YTiIr2Al in No. 119, (100)-oriented surface, film thickness 4.0 Å by r²SCAN → surface energy 1.7 J/m²
BaGaSbF in P4/nmm, (100) surface, 9.6 Å film by TM (remark: doubtful: it includes the strain energy of another functional's geometry) → surface energy 0.5 J/m²
Pd5Sn in No. 155, (10-10)-oriented surface, film thickness 6.9 Å by SevenNet-l3i5 (machine-learned potential) → surface energy 1.3 J/m²
MnAl4 in I4/m, (110) surface, 4.4 Å film by DFT-LDA (remark: doubtful: it includes the strain energy of another functional's geometry) → surface energy 1.6 J/m²
Cs2Tl3Cl5 in No. 12, (100)-oriented surface, film thickness 13.3 Å by HISS (remark: doubtful: it includes the strain energy of another functional's geometry) → surface energy 0.2 J/m²
Ni2Ge3O8 in No. 12, (100)-oriented surface, film thickness 9.4 Å by MACE-MPA-0 (machine-learned potential) → surface energy 0.8 J/m²
AgCd2GaSe4 in Cm, (010) surface, 10.4 Å film by HSE → surface energy 0.2 J/m²
Nb5Pd4Au in No. 123, (110)-oriented surface, film thickness 3.9 Å by PET-MAD-S 1.6 (machine-learned potential) → surface energy 2.3 J/m²
BaHOBr in No. 62, (010)-oriented surface, film thickness 8.6 Å by r²SCAN → surface energy 0.3 J/m²
ScAl2 in No. 194, (10-10)-oriented surface, film thickness 9.2 Å by DFT-LDA (remark: doubtful: it includes the strain energy of another functional's geometry) → surface energy 1.5 J/m²
BaGa3Al in No. 107, (100)-oriented surface, film thickness 6.8 Å by rev-vdW-DF2 (remark: doubtful: it includes the strain energy of another functional's geometry) → surface energy 0.8 J/m²
ZrAu2Al in No. 225, (110)-oriented surface, film thickness 9.3 Å by optPBE-vdW (remark: doubtful: it includes the strain energy of another functional's geometry) → surface energy 1.3 J/m²
Y2SSe2 in No. 71, (010)-oriented surface, film thickness 5.6 Å by WC (remark: doubtful: it includes the strain energy of another functional's geometry) → surface energy 0.4 J/m²
RuRh2 in No. 164, (11-20)-oriented surface, film thickness 4.0 Å by MS-PBEl (remark: doubtful: it includes the strain energy of another functional's geometry) → surface energy 2.7 J/m²
Ga3Al2As2Sb3 in No. 119, (100)-oriented surface, film thickness 6.3 Å by r²SCAN (remark: doubtful: the cells may differ in a second way, such as a distortion that only some of them made, so their differences needn't come from the stated change) → surface energy 0.7 J/m²
TiTcCoSn in No. 216, (110)-oriented surface, film thickness 4.3 Å by AM05 (remark: doubtful: it includes the strain energy of another functional's geometry) → surface energy 2.1 J/m²
μ-Ta6Ni7, (10-11)-oriented surface, film thickness 12.3 Å by HSE (remark: doubtful: it includes the strain energy of another functional's geometry) → surface energy 2.9 J/m²
MgCoAs in Pnma, (110) surface, 6.7 Å film by r²SCAN (remark: doubtful) → surface energy 1.3 J/m²
MgCdTe2 in Cm, (010) surface, 9.2 Å film by HSE → surface energy 0.3 J/m²
Mn2ZnC in No. 194, (10-10)-oriented surface, film thickness 4.9 Å by MACE-MPA-0 (machine-learned potential) → surface energy 2.1 J/m²
Al2AsBi in No. 122, (110)-oriented surface, film thickness 6.4 Å by GGA-PBEsol → surface energy 0.6 J/m²
SrAs in No. 187, (11-20)-oriented surface, film thickness 7.2 Å by PET-OMat-S (machine-learned potential) → surface energy 0.7 J/m²
Y6Al2C in No. 225, (111)-oriented surface, film thickness 5.5 Å by HISS (remark: doubtful: it includes the strain energy of another functional's geometry) → surface energy 1.1 J/m²
InGa3AlP5 in No. 8, (010)-oriented surface, film thickness 7.8 Å by r²SCAN+D4 → surface energy 1.0 J/m²